DFT results

RPBE ΔSCF on r2SCAN+rVV10 geometries gives a surface Ir atom (bonded to 9 Ir, and to Cl and Mo of the adsorbate; 0.1 Å above the adsorbate-free surface's top heavy atom) beside intact adsorbed MoOCl4 on clean Ir(111) (coverage 0.98 per nm²) (remark: its lab check passed, but had no case like this; partly dissociated, with a bond stretched by over 18%; at best metastable, as a reacted form is lower) a BE(Ir 4f7/2) relative to the Fermi edge with single-line experimental calibration of 60.59 eV and an Ir 4f7/2 BE shift from the substrate signal of -0.22 eV.